Computed values

r²SCAN+rVV10 with HSE06 band edges run on R-3c Al2O3(01-12) on P3221 SiO2(10-11), fit 2 finished: Ev(Al2O3) - Ev(SiO2) = 0.903 eV, Ec(Al2O3) - Ec(SiO2) = 1.24 eV
r²SCAN+rVV10 run on cubic Rb2S(111) with an anti-ThCr2Si2-type La2BiO2(103) overlayer (remark: this method failed a lab check: work of separation) finished: work of separation W_sep = 0.409 J m-2
r²SCAN+rVV10 with HSE06 band edges run on Ti(0001) contact to MoSSe monolayer (S side down) (remark: the sheet didn't stay whole; this method failed a lab check: a barrier's change between two contacts, against spectra) finished: electron barrier height = 0.757 eV, hole barrier height = 1.19 eV
r²SCAN+rVV10 run on hexagonal ZnO(11-20) with a trigonal BaMg2As2(0001) overlayer finished: work of separation W_sep = 1.70 J m-2, closest atomic contact across the interface = 1.94 Å, interface dipole potential = -1.13 eV
r²SCAN+rVV10 run on cubic AlP(110) with a ReO3-type ScF3(110) overlayer finished: work of separation W_sep = 1.55 J m-2, closest atomic contact across the interface = 1.77 Å, interface dipole potential = 0.263 eV
r²SCAN+rVV10 run on 4H SiC(11-20) with a trigonal CaSb2O6(10-12) overlayer finished: work of separation W_sep = 2.23 J m-2, closest atomic contact across the interface = 1.74 Å, interface dipole potential = -1.49 eV
r²SCAN+rVV10 with HSE06 band edges run on cubic ZrO2(111) covered by cubic SrF2(111) finished: Ev(SrF2) - Ev(ZrO2) = -2.51 eV, Ec(SrF2) - Ec(ZrO2) = 1.57 eV
r²SCAN+rVV10 run on orthorhombic AlGaN2(100) [wurtzite (11-20)] with a hexagonal CuAlO2(11-20) overlayer finished: work of separation W_sep = 2.08 J m-2, closest atomic contact across the interface = 1.88 Å, interface dipole potential = -0.101 eV
r²SCAN+rVV10 with HSE06 band edges run on hexagonal MoTe2(0001) covered by orthorhombic ZnGeN2(100) finished: Ev(ZnGeN2) - Ev(MoTe2) = -1.36 eV, Ec(ZnGeN2) - Ec(MoTe2) = 0.691 eV
r²SCAN+rVV10 run on VS2 contact to PbI2 monolayer finished: work of separation without relaxation = 0.211 J m-2, sheet-to-surface distance = 3.49 Å, WF of the contact = 5.64 eV, change in vacuum level upon adsorption of the 2D material = -0.185 eV
r²SCAN+rVV10 with HSE06 band edges run on rhombohedral BaTiF6(01-12) covered by rhombohedral AlF3(01-12) finished: Ev(AlF3) - Ev(BaTiF6) = -0.558 eV, Ec(AlF3) - Ec(BaTiF6) = 3.55 eV
r²SCAN+rVV10 run on B3 BeTe(110) with a cubic NaBr(100) overlayer finished: work of separation W_sep = 0.163 J m-2, closest atomic contact across the interface = 2.39 Å, interface dipole potential = -0.852 eV